First-principles data

## amorphous InGaZnO4, O atom (bonded to 1 In, 1 Ga and 1 Zn; 3.04 Å from the defect) at an O vacancy holding one H (charge +1; as H on metal; the missing O was bonded to 1 In and 3 Zn; nearest metals Zn at 1.8 Å, Zn at 2.0 Å, In at 2.2 Å, Zn at 2.6 Å and Ga at 3.3 Å)
DFT (r2SCAN) results
remark: not checked against measurements; a learned potential made the glass; without the cell's charged background, about 0.2 eV higher per unit of positive charge; with the core hole its sign may differ
initial-state O 1s binding-energy shift (relative to its element's mean in the defect-free film): -0.05 eV
initial-state O 1s binding-energy shift (relative to the same atom without the defect): 0.22 eV